DFT results

missing O atom near the interface of amorphous Hf0.5Zr0.5O2 with amorphous SiO2, 2.7 Å into the amorphous Hf0.5Zr0.5O2 from interface 1, at a site bonded to 2 Hf + 1 Zr | HISS (remark: one site in one model; a metastable level in HSE06; includes a wider rearrangement of the stack; not converged with the cell's size; the same calculation in HSE06 missed its lab check) | defect level (+1/0) above EV of a-Hf0.5Zr0.5O2 4.98 eV